SrCuNiF₆(100) (C2), 8.1 Å thick; r2SCAN; surface energy: 0.56 J/m²
MgLaRhSi₂(100) (I-4m2), 4.1 Å thick; PBEsol; surface energy: 1.33 J/m²
Ba₈La(100) (I4/mmm), 12.6 Å thick; r2SCAN+SOC (remark: doubtful: it includes the strain energy of another functional's geometry); surface energy: 0.40 J/m²
InGaNAs(110) (Pmc2₁), 9.9 Å thick; N12 (remark: doubtful: it includes the strain energy of another functional's geometry); surface energy: 0.53 J/m²
YSc2N3 (Cmcm), (100) surface, 17.1 Å film; HSE06; surface energy: 1.61 J/m²
Lu₂Au₂In(100) (P4/mbm), 11.6 Å thick; rMS-RPBEl (remark: doubtful: it includes the strain energy of another functional's geometry); surface energy: 1.37 J/m²
Rb₂CrCl₄(100) (I4/mmm), 12.4 Å thick; SevenNet-0 (machine-learned potential); surface energy: 0.19 J/m²
ScHfP₂(10-10) (R-3m), 5.3 Å thick; HSE06 (remark: doubtful: it includes the strain energy of another functional's geometry); surface energy: 2.10 J/m²
pyrite-type RhO₂(110), 5.1 Å thick; mBEEF (remark: doubtful: it includes the strain energy of another functional's geometry); surface energy: 1.66 J/m²
CaPd2Au4 (I4/mmm), (101) surface, 8.4 Å film; HSE06 (remark: doubtful: it includes the strain energy of another functional's geometry); surface energy: 1.04 J/m²
Ag2Cu5 (I4/mmm), (101) surface, 8.2 Å film; PET-OMat-S (machine-learned potential); surface energy: 1.34 J/m²
SrPdAgAs₂(100) (P4/nmm), 4.4 Å thick; vdW-DF (remark: doubtful: it includes the strain energy of another functional's geometry); surface energy: 0.73 J/m²
ordered In₀.₈Ga₀.₂P(100) (I-4m2), 6.1 Å thick; HSE06; surface energy: 0.75 J/m²
CaNiSb2 (P4/nmm), (100) surface, 4.3 Å film; SevenNet-0 (machine-learned potential); surface energy: 0.41 J/m²
B₂PAs(110) (I-42d), 8.2 Å thick; PBEsol; surface energy: 1.94 J/m²
NbNi(110) (P4/mmm), 3.8 Å thick; LDA (remark: doubtful: it includes the strain energy of another functional's geometry); surface energy: 2.45 J/m²
Ni₃Bi₂Te₂(001) (C2/m), 11.5 Å thick; HSE06 (remark: doubtful: it includes the strain energy of another functional's geometry); surface energy: 0.39 J/m²
Sn₂OFBr(110) (Cmme), 7.7 Å thick; LDA (remark: doubtful: it includes the strain energy of another functional's geometry); surface energy: 0.51 J/m²
Rb₂GeBr₂I₂(100) (I4/mmm), 13.6 Å thick; r2SCAN+SOC (remark: doubtful: it includes the strain energy of another functional's geometry); surface energy: 0.17 J/m²
orthorhombic-I ZrO2 (Pbca), (010) surface, 5.0 Å film; PBEsol; surface energy: 1.59 J/m² [lab value: ZrO2 (monoclinic, P21/c): mean surface energy 2.9 J/m² (surface enthalpy, hydrated surface, averaged over facets, calorimetry on nanoparticles)]
Zr₆Ru₅Pd(001) (Immm), 20.7 Å thick; WC (remark: doubtful: it includes the strain energy of another functional's geometry); surface energy: 2.15 J/m²
Sr4IrPd (C2/c), (001) surface, 6.4 Å film; HSE06 (remark: doubtful: it includes the strain energy of another functional's geometry); surface energy: 0.33 J/m²
trigonal Te(0001) (P3₁21), 15.9 Å thick; BLYP (remark: doubtful: it includes the strain energy of another functional's geometry); surface energy: 0.33 J/m²
CaNi₃Sb₂(100) (C2/m), 14.2 Å thick; HSE06 (remark: doubtful: it includes the strain energy of another functional's geometry); surface energy: 0.99 J/m²
PdCo2Ge2 (P4/mbm), (101) surface, 8.8 Å film; PBEsol; surface energy: 1.82 J/m²
HfTiMoNi(110) (P4mm), 6.7 Å thick; PBEsol; surface energy: 2.31 J/m²
TiVO4 (C2221), (110) surface, 4.6 Å film; r2SCAN; surface energy: 0.63 J/m²
Hf2Ta3 (C2/m), (001) surface, 14.5 Å film; OFR2 (remark: doubtful: it includes the strain energy of another functional's geometry); surface energy: 2.22 J/m²
Ag3Cu2 (R-3m), (10-11) surface, 12.0 Å film; PET-OMat-S (machine-learned potential); surface energy: 0.89 J/m²
CsClF₂(100) (C2/m), 12.5 Å thick; r2SCAN; surface energy: 0.09 J/m²
FePdSb4 (P21/c), (010) surface, 9.5 Å film; PBEsol (remark: doubtful: the cells may differ in a second way, such as a distortion that only some of them made, so their differences needn't come from the stated change); surface energy: 0.65 J/m²
Ir₂Rh(001) (I4₁/amd), 17.2 Å thick; optB86b-vdW (remark: doubtful: it includes the strain energy of another functional's geometry); surface energy: 3.11 J/m²